YbC$_{6}$ (P6$_{3}$/mmc), neutral interstitial N ($\mathrm{N_{i}}$), carbon-rich, 56 atoms/cell by r2SCAN (remark: doubtful) → defect formation enthalpy ΔH$_{f}$ 0.11 eV
Ti2AlN3 (P-1), neutral N vacancy (site 3 of 4), 36-atom cell, from the pure elements by MACE-MPA-0 (machine-learned potential) → defect formation enthalpy ΔH$_{f}$ 2.85 eV